Computed values

Si-I, complex formed by tellurium at a substitutional site and sulfur at a substitutional site, charge +1, spin 1/2, about Cs symmetry, nucleus: Si with 4 Si at 2.35 to 2.37 Å, 3.75 Å from the atom with the most spin, mean of 2 alike by HSE (remark: probably depends on the cell's size; sensitive to the k-mesh; the isotropic part lacks core polarization) => smallest-magnitude principal value of the ²⁹Si hyperfine tensor -16.3 MHz, intermediate-magnitude principal value of the ²⁹Si hyperfine tensor -17.4 MHz, silicon-29 hyperfine interaction along the principal axis of strongest coupling -19.3 MHz
α-AlF3(01-12) at its sixfold site, reaction Al* + 3 F* + 3 CH4(g) → Al vacancy + Al(CH3)3(g) + 3 HF(g) at a top Al atom (originally bonded to 6 F), 1.92 nm² cell by rev-vdW-DF2//r²SCAN+rVV10 (remark: r2SCAN+rVV10 missed its lab check on which materials etch) => overall reaction energy per removed atom 10.54 eV
amorphous In-Zn oxide (In:Zn = 1:2), O atom (bonded to 2 In and 2 Zn at 2.00 to 2.20 Å), defect-free, quenched sample 7 by r²SCAN (remark: such values missed their lab check; a learned potential made the glass) => ¹⁷O C_Q -2.75 MHz, EFG tensor asymmetry 0.79
InGaZnO$_4$ in the amorphous state, O atom (bonded to 1 In and 3 Zn; 3.23 Å from the defect) at an O vacancy with one H 2.3 Å away (charge -1; as H on metal; the missing O was bonded to 1 In and 2 Ga; the metals nearest to the vacant site are Ga at 1.5 Å, Zn at 1.6 Å, Zn at 2.3 Å, Ga at 2.5 Å and Ga at 3.0 Å) by LAK on r²SCAN geometries (remark: such values missed their lab check; a learned potential made the glass; metals trap two of the electrons, and in HSE06 such forms are almost never as stable as charge +1) => ¹⁷O C_Q -1.77 MHz
wurtzite AlN, substitutional silicon on the nitrogen site, 1 × 10^20 defects per cm^3, each with charge +1 and 2 unpaired electrons, no phonon scattering by free carriers by PBEsol (partly with r²SCAN force constants) + T-matrix and Boltzmann transport (remark: the same calculation in r2SCAN missed its lab check on dopants that give free carriers; the defect's scattering is probably a little low; leaves out scattering by the defect's spin or reorientation; from a small supercell, whose images affect the defect strongly; sensitive to a small gap between the defect's levels) => 300 K lattice thermal conductivity k$_{⊥c}$ 66.6 W/mK, lattice thermal conductivity along the c axis at 300 K 77.5 W/mK
m-ZrO$_2$, complex formed by substitutional strontium on the zirconium site and substitutional germanium on the zirconium site, charge -1, spin 1/2, about C1 symmetry, nucleus: Zr with 7 O at 2.07 to 2.21 Å, 2.16 Å from the atom with the most spin by r²SCAN on HSE06 geometries (remark: this charge is never the stable one; the isotropic part is numerically unsure by about 3 MHz; the isotropic part lacks core polarization; in a test radical the isotropic part was over 25% off the all-electron value) => a$_{iso}$(⁹¹Zr) 5.87 MHz
amorphous In-Ga-Zn-O (In:Ga:Zn = 3:1:2), Zn atom (bonded to 4 O; 3.42 Å from the defect) at an O vacancy (charge +2; the missing O was bonded to 2 In, 1 Ga and 1 Zn; nearest metals In at 1.9 Å, Ga at 2.0 Å, In at 2.6 Å, In at 2.9 Å and Zn at 3.2 Å) by r²SCAN (remark: such values missed their lab check; a learned potential made the glass; includes a lasting rearrangement of the glass; the sign means little, as η is near 1) => ⁶⁷Zn quadrupolar coupling constant C_Q 5.2 MHz, EFG tensor asymmetry 0.91
the reaction AlH(CH3)2* → AlH(CH3)* + CH3* on Al/Ir-terminated IrAl(110) precovered with 7.8 Cl per nm², 1.02 nm² cell by harmonic transition-state theory on rev-vdW-DF2 (remark: this method missed its lab check on clean surfaces' barriers; the saddle has no imaginary mode on a rigid slab; the surface itself rearranges; the layer rearranges into a higher form than its reference, and a lower one may exist; the barrier may be too low, as DFT didn't follow the whole path; any barrier to entering the layer is left out) => log10 of the reactive uptake coefficient at 300 °C, excluding site blocking by the layer 0.0
paraguanajuatite (Bi$_2$Se$_3$), substitutional lanthanum on the bismuth site by DD-RSH-CAM => d$_{min}$(La–Se), q = 0 2.96 angstrom, off-centre displacement of the La atom at charge 0 0.00 angstrom
amorphous In-Ga-Zn oxide (In:Ga:Zn = 1:4:1), O atom (bonded to 1 In, 2 Ga and 1 Zn; to 2 Ga and 1 Zn without the defect; 3.16 Å from the defect) at an O vacancy with one H 3.1 Å away (charge -1; as H on metal; the missing O was bonded to 3 Ga; the metals nearest to the vacant site are Ga at 1.6 Å, Ga at 2.3 Å, Ga at 2.6 Å, Ga at 3.0 Å and Zn at 3.2 Å) by r²SCAN (remark: such values missed their lab check; a learned potential made the glass; it may ionize in a larger cell; metals trap two of the electrons, and in HSE06 such forms are almost never as stable as charge +1; includes a lasting rearrangement of the glass) => ¹⁷O C_Q -4.22 MHz, EFG tensor asymmetry 0.68
amorphous Ga-Zn oxide (Ga:Zn = 1:1), Ga atom (bonded to 6 O at 1.92 to 2.27 Å), defect-free, quenched sample 7 by HSE06 on r²SCAN geometries (remark: such values missed their lab check; a learned potential made the glass) => ⁷¹Ga quadrupolar coupling constant C_Q 13.9 MHz
interstitial H in amorphous In-Ga-Zn-O with an In:Ga:Zn atomic ratio of 10:1:1, sample #2, 177 atoms by r²SCAN (remark: a learned potential made the glass; the activation energy is too high, to judge by measurements) => long-range E$_m$ from the lowest-energy site in the +1 charge state 1.25 eV
MgSiO$_3$ in the amorphous state, reaction Si-O + H2 → Si-H + H-O of one molecule with one Si-O bond, min. found across such bonds by PBE0-D3(BJ) on r²SCAN+rVV10 geometries (remark: barely checked against measurements; a learned potential made the glass; probably about 0.2 eV too low, to judge by coupled cluster on molecules; the search is unsure in glasses with a metal) => E$_{TS}$ (vs. free gas + empty glass) 1.51 eV
amorphous In-Ga-Zn-O (In:Ga:Zn = 2:1:3), O atom (bonded to 1 In and 2 Zn; 3.66 Å from the defect) at interstitial H (charge +1; as a hydroxyl; nearest metals Zn at 2.3 Å, Zn at 2.5 Å, Zn at 2.5 Å, Zn at 2.6 Å and Ga at 2.8 Å) by r²SCAN (remark: not checked against measurements; a learned potential made the glass; without the cell's charged background, about 0.2 eV higher per unit of positive charge; with the core hole its sign may differ) => O 1s XPS binding energy shift (initial-state approximation) referenced to the mean of all O sites in the defect-free film -0.63 eV, change in the atom's initial-state O 1s binding energy on introducing the defect 0.04 eV
β-Si$_3$N$_4$(0001) with 6.0 NH$_2$/nm² and 6.0 NH/nm², band of the Si-N stretch of NH2 bonded to Si (3 modes per cell) at the reacting site after the step N-H* + HfBr4 → N-HfBr3* + HBr, cell covering 1.5 square nanometres by GGA-PBEsol (remark: the product may have lower forms) => ⟨d⟩ of the stretching bonds 1.734 angstrom
wurtzite GaN (P6$_3$mc), complex formed by substitutional boron on the gallium site and substitutional arsenic on the nitrogen site, charge +2, atom: B with 3 N at 1.53 to 1.55 Å and 1 As at 2.16 Å, part of the defect by r²SCAN ΔSCF (remark: such values missed their lab check, which had only other elements) => B 1s core-level binding energy shift relative to substitutional B on the Ga site in charge state 0 0.47 eV, B 1s BE shift due to initial-state effects, relative to the B-on-Ga defect at q = 0 0.63 eV, final-state screening term in ΔE$_B$(B 1s) relative to B_Ga(q = 0) -0.16 eV
otherwise H-terminated InN(0001)-(2×2) with N adatoms, reaction C2H5* + H* → C2H6(g) (recombinative desorption) at an adatom and the nearest rest atom (N-C2H5 and In-H), cell cross-section 1.30 nm² parallel to the surface by transition-state theory on r²SCAN+rVV10 (remark: this method missed its lab check on barriers) => decadic logarithm of the kinetic constant for passing over the barrier, k in s⁻¹, at 400 °C -14.1, decadic logarithm of the kinetic constant for passing over the barrier, k in s⁻¹, at 550 °C -8.9, decadic logarithm of the kinetic constant for passing over the barrier, k in s⁻¹, at 700 °C -5.3
interstitial oxygen close to the interface of m-HfO$_2$(001) with amorphous SiO$_2$, in monoclinic HfO$_2$, 0.1 Å from interface 1, bonded to 1 O in the +2 charge state and to 2 Si in the -2 charge state by TASK (remark: one site in one model; includes a wider rearrangement of the stack; not converged with the cell's size; its depth differs with its charge; the same calculation in HSE06 missed its lab check) => Fermi level above the monoclinic HfO$_2$ VBM at which charge states -1 and -2 have equal formation energy 1.92 eV
W2C (P-31m), F migration by the interstitial mechanism, in the fastest direction, within the (001) plane, under 1 bar of F2, as if the solution stayed dilute and no compound formed by r²SCAN+rVV10 + harmonic transition-state theory on rescaled r²SCAN geometries and vibrations (remark: not checked against measurements; reaching this path from the most stable site may cost more) => base-10 logarithm of the permeability in atoms per meter per second at 100 °C 1.8, base-10 logarithm of the permeability in atoms per meter per second at 400 °C 9.0, base-10 logarithm of the permeability in atoms per meter per second at 800 °C 12.4
amorphous SiO$_2$ with 4.1 × 10¹⁴ OH groups/cm², reaction O-H* + O-Al(NMe2)2* → (O)2Al(NMe2)* + HNMe2 (later ligand exchange; following O-H* + Al(NMe2)3 → O-Al(NMe2)2* + HNMe2; the grafted Al is bonded to one O and one OH of the surface), calculated in a cell of 1.45 square nanometers by r²SCAN+rVV10 (remark: one patch of a glass that a learned potential made) => TS bond length of the new H-N bond 1.22 angstrom, TS bond length of the new Al-O bond 2.67 angstrom, TS bond length of the scissile O-H bond 1.28 angstrom, TS bond length of the scissile Al-N bond 1.88 angstrom, imaginary wavenumber of the transition state (lower limit) 369 cm^-1
Si vacancy with added 4 H near the interface of Si$_3$N$_4$ on Si(001), at a depth of 3.8 Å in the Si from interface 1 by HSE (remark: one site in one model; the defect moves or rebonds away from this site; includes a wider rearrangement of the stack; not checked against measurements) => binding energy w.r.t. 4 gas-phase H atoms (positive when bound), Fermi level at the conduction band edge of Si 11.31 eV
Ge vacancy near the SiO$_2$/strained Si$_{0.75}$Ge$_{0.25}$(001) interface (in-plane lattice parameter of Si), 6.1 Å deep on the Si$_{0.75}$Ge$_{0.25}$ side of interface 2, site with 1 Ge and 3 Si bonds, E$_F$ = E$_{VBM}$(Si$_{0.75}$Ge$_{0.25}$), μ from Ge by r²SCAN (remark: one site in one model; a nearby site is lower; a lower state of another sort isn't counted; not converged with the cell's size; not checked against measurements) => formation energy, charge state -1 3.87 eV, formation energy, charge state -2 4.48 eV
amorphous ternary oxide containing indium and gallium in a mole ratio of 1 to 1, O atom (neighbours Ga at 1.84 Å (which has 4 O), Ga at 1.87 Å (5 O), Ga at 2.01 Å (5 O)), quenched, defect-free, sample ID 5, 1 eV broadening applied, energy calibrant: measured ZnO peak by r²SCAN with a full core hole (remark: such values missed their lab check; a learned potential made the glass) => onset energy of the oxygen K-edge NEXAFS spectrum at the 0.25 Mb level 532.61 eV, O K-edge XAS centroid (528–548 eV) 539.02 eV, energy of the 1st of 4 peaks in the oxygen K-edge X-ray absorption spectrum 534.5 eV, energy of the 2nd of 4 maxima in the oxygen K-edge X-ray absorption spectrum 537.7 eV, position of the 3rd of 4 oxygen K-edge X-ray absorption peaks 541.7 eV, O K-edge XAS peak position (4th of 4 peaks) 546.0 eV
Ti$_3$SiC$_2$ (P6$_3$/mmc), oxygen interstitial migration, O on the C site with that atom kicked out in the ground state, along the fastest diffusion direction, in the (001) plane by PBEsol + harmonic transition-state theory on rescaled r²SCAN geometries and vibrations (remark: not checked against measurements; the lowest interstitial has a host atom off its site, which may take a high barrier to reach; most of the impurity would be trapped at vacancies, so a measured diffusivity would be lower; reaching this path from the most stable site may cost more) => log10 of the diffusion coefficient in m²/s at 100 °C -24.3, log10 of the diffusion coefficient in m²/s at 400 °C -16.4, log10 of the diffusion coefficient in m²/s at 800 °C -12.7, apparent activation energy of the diffusion coefficient at 400 °C 1.31 eV, log10 of the diffusion pre-exponential factor D$_0$ (m²/s) at 400 °C -6.6